DFT results

CaCl$_{2}$ [Fm$\bar{3}$m], +1% biaxial strain in the (001) plane; DFT-PBEsol (remark: without LO-TO splitting); highest zone-center phonon 197 cm⁻¹
Pb2HfTiO6 [I4mm], at 2.5 GPa; DFT (r2SCAN) (remark: without LO-TO splitting); highest zone-center phonon 834 cm⁻¹
Zn$_{3}$STe$_{2}$ [I4/mmm]; PET-MAD-S 1.6 (machine-learned potential) (remark: without LO-TO splitting); highest zone-center phonon 296 cm⁻¹
ordered CdSe$_{0.2}$Te$_{0.8}$ [I4/mmm]; DFT-PBE (remark: without LO-TO splitting); highest zone-center phonon 130 cm⁻¹
hcp Mg [P6$_{3}$/mmc], -2% biaxial strain in the (0001) plane; DFT-PBEsol (remark: without LO-TO splitting); highest zone-center phonon 258 cm⁻¹; vs observed: unstrained Mg (hcp, P63/mmc): highest zone-centre phonon 7.23 THz (290 K, Γ3+ mode, from force-constant fit to measured phonon data)
TiTaMoSi$_{6}$ [P2]; SevenNet-l3i5 (machine-learned potential) (remark: without LO-TO splitting); highest zone-center phonon 398 cm⁻¹
PbSnSSe [Pmm2]; PET-OMat-S (machine-learned potential) (remark: without LO-TO splitting); highest zone-center phonon 158 cm⁻¹
CsKTe [F-43m]; r2SCAN+D4 (remark: without LO-TO splitting); highest zone-center phonon 86 cm⁻¹
LaYAl$_{2}$O$_{6}$ [P$\bar{3}$m1]; SevenNet-0 (machine-learned potential) (remark: without LO-TO splitting); highest zone-center phonon 857 cm⁻¹
PtPd2Cd [C2/m]; PET-MAD-S 1.6 (machine-learned potential) (remark: without LO-TO splitting); highest zone-center phonon 206 cm⁻¹
Y$_{4}$In$_{4}$AlGaN$_{10}$ [Pm]; PET-MAD-S 1.6 (machine-learned potential) (remark: without LO-TO splitting); highest zone-center phonon 633 cm⁻¹
ordered In$_{0.5}$Ga$_{0.5}$Se [R3m], +2% biaxial strain in the (0001) plane; PET-OMat-S+D3(BJ) (machine-learned potential) (remark: without LO-TO splitting); highest zone-center phonon 252 cm⁻¹
Pb$_{2}$SiC$_{2}$ [R3m]; PET-MAD-S 1.6 (machine-learned potential) (remark: doubtful: it relaxed to a cell whose proportions differ from the given one's by over 8%; without LO-TO splitting); highest zone-center phonon 1230 cm⁻¹
ordered Sn$_{0.5}$Ge$_{0.5}$Se [R$\bar{3}$m]; DFT-PBEsol (remark: without LO-TO splitting); highest zone-center phonon 157 cm⁻¹
CuAu-I ordered GaInAs2 [P-4m2], -1% biaxial strain in the (001) plane; DFT-PBEsol (remark: without LO-TO splitting); highest zone-center phonon 242 cm⁻¹
CsTlPtCl$_{3}$Br$_{3}$ [R3m]; DFT (r2SCAN) (remark: without LO-TO splitting); highest zone-center phonon 314 cm⁻¹
ordered W$_{0.5}$Mo$_{0.5}$ [Cmmm], +1.5% biaxial strain in the (010) plane; PET-OMAD-S (machine-learned potential) (remark: without LO-TO splitting); highest zone-center phonon 230 cm⁻¹
Nb3VO8 [C222]; SevenNet-0 (machine-learned potential) (remark: doubtful: it relaxed to a cell whose proportions differ from the given one's by over 8%; without LO-TO splitting); highest zone-center phonon 595 cm⁻¹
Pb$_{2}$ZrHfO$_{6}$ [Pmm2]; MACE-MPA-0 (machine-learned potential) (remark: without LO-TO splitting); highest zone-center phonon 691 cm⁻¹
CaF2-type CoSi$_{2}$; DFT (LDA) (remark: without LO-TO splitting); highest zone-center phonon 348 cm⁻¹
MgZnSn$_{2}$O$_{6}$ [R3]; DFT-PBEsol (remark: without LO-TO splitting); highest zone-center phonon 610 cm⁻¹
Na$_{3}$BiSe$_{4}$ [I$\bar{4}$3m]; DFT-PBEsol (remark: without LO-TO splitting); highest zone-center phonon 206 cm⁻¹
Sc$_{4}$In$_{3}$YN$_{8}$ [Pm]; MACE-MPA-0 (machine-learned potential) (remark: without LO-TO splitting); highest zone-center phonon 587 cm⁻¹
NbAlN$_{2}$ [P$\bar{3}$m1], +1.2% biaxial strain in the (0001) plane; DFT (r2SCAN) (remark: without LO-TO splitting); highest zone-center phonon 701 cm⁻¹
Pb$_{3}$S$_{2}$Se [Immm], +0.75% uniaxial strain along [100]; PET-MAD-S 1.6 (machine-learned potential) (remark: without LO-TO splitting); highest zone-center phonon 199 cm⁻¹
ScPdC$_{2}$ [P4/nmm]; PET-OMat-S (machine-learned potential) (remark: without LO-TO splitting); highest zone-center phonon 1386 cm⁻¹
Mg$_{2}$GaVP$_{4}$ [I$\bar{4}$], +2% biaxial strain in the (100) plane, other dimensions held; PET-OMAD-S (machine-learned potential) (remark: without LO-TO splitting); highest zone-center phonon 405 cm⁻¹
L12 Ni3Pd [Pm-3m]; SevenNet-l3i5 (machine-learned potential) (remark: without LO-TO splitting); highest zone-center phonon 236 cm⁻¹
rock-salt NbC [Fm-3m]; DFT (r2SCAN) (remark: without LO-TO splitting); highest zone-center phonon 511 cm⁻¹; vs observed: zone-centre TO phonon 17 THz (zone-centre optical mode, TO and LO not distinguished)
Cd$_{2}$MnSiO$_{6}$ [Fm$\bar{3}$m]; MACE-MPA-0 (machine-learned potential) (remark: not the ground state; without LO-TO splitting); highest zone-center phonon 752 cm⁻¹
1T-SnSe$_{2}$, +3% uniaxial strain along [1-100]; PBE+D3 (remark: without LO-TO splitting); highest zone-center phonon 234 cm⁻¹
MgNbMo$_{2}$ [P2/m]; PET-MAD-S 1.6 (machine-learned potential) (remark: without LO-TO splitting); highest zone-center phonon 342 cm⁻¹